Computed values

ScRuNiAl (space group F-43m, cubic) was studied in WC, where its density of states within about 0.2 eV of the Fermi level equals 0.265 states/eV per atom and its mean Fermi velocity equals 3.557 10⁵ m/s.
TiMoSb (space group I4mm) was studied in r2SCAN+SOC, where its density of states within about 0.2 eV of the Fermi level equals 0.894 states/eV per atom and its mean Fermi velocity equals 3.759 10⁵ m/s.